Computed values

With DFT (r2SCAN), we obtain for an excess oxygen atom in a-Cu50Ta50 (energetically preferred site, mean of the cells) (remark: a most stable site has a host atom moved to another place, and a lower one may have been missed; a learned potential made the glass) a distance from O to the nearest host atom of 2.07 angstrom and a first-shell coordination number of O of 5.